First-principles data

Task: estimate the rev-vdW-DF2 result for an ordered monolayer of the amine C18H39N (R-NH2 → RNH2*, R = octadecyl) on clean NiAl(110) surface (4.33 molecules per nm², 1 per cell) (remark: this kind of calculation missed its lab check).
Answer: monolayer thickness (top atom of the uncoated surface to top atom of the molecules, excluding H) 19.6 angstrom

Task: estimate the rev-vdW-DF2 result for an ordered monolayer of the sulfonic acid C8H18O3S (R-SO3H → RSO3* + ½ H2, R = octyl) on bare (110)-oriented tantalum surface (3.72 molecules per nm², 2 per cell) (remark: this kind of calculation missed its lab check).
Answer: monolayer thickness (top atom of the uncoated surface to top atom of the molecules, excluding H) 10.2 angstrom

Q: What does rev-vdW-DF2 give for an ordered monolayer of the carboxylic acid C11H5F17O2 (R-COOH → RCOO* + H*, R = 1H,1H,2H,2H-perfluorodecyl, H* on a surface anion) on bare tetragonal SrTiO3(001), SrO-ended (2.2 molecules per nm², 2 per cell) (remark: this kind of calculation missed its lab check)?
A: The monolayer thickness (top atom of the uncoated surface to top atom of the molecules, excluding H) is 10.6 angstrom.

Q: What does rev-vdW-DF2 give for an ordered monolayer of the thiol C11H25NS (R-SH → RS* + ½ H2, R = 11-aminoundecyl) on bare (110)-oriented tungsten surface (3.54 molecules per nm², 1 per cell) (remark: this kind of calculation missed its lab check)?
A: The monolayer thickness (top atom of the uncoated surface to top atom of the molecules, excluding H) is 11.7 angstrom.

Q: What does rev-vdW-DF2 give for an ordered monolayer of the phosphonic acid C7H9O3P (R-PO(OH)2 → RPO3H* + ½ H2, R = benzyl) on bare (0001)-oriented cobalt surface (3.17 molecules per nm², 1 per cell) (remark: this kind of calculation missed its lab check)?
A: The monolayer thickness (top atom of the uncoated surface to top atom of the molecules, excluding H) is 6.7 angstrom.

Task: estimate the rev-vdW-DF2 result for an ordered monolayer of the carboxylic acid C13H10O2 (R-COOH → RCOO* + H*, R = biphenyl-4-yl, H* on a surface anion) on clean GaN(10-10) surface (3.04 molecules per nm², 1 per cell) (remark: this kind of calculation missed its lab check).
Answer: monolayer thickness (top atom of the uncoated surface to top atom of the molecules, excluding H) 8.0 angstrom

Task: estimate the rev-vdW-DF2 result for an ordered monolayer of the phosphonic acid C12H27O3P (R-PO(OH)2 → RPO3H* + ½ H2, R = dodecyl) on bare (110)-oriented copper surface (4.46 molecules per nm², 2 per cell) (remark: this kind of calculation missed its lab check).
Answer: monolayer thickness (top atom of the uncoated surface to top atom of the molecules, excluding H) 14.4 angstrom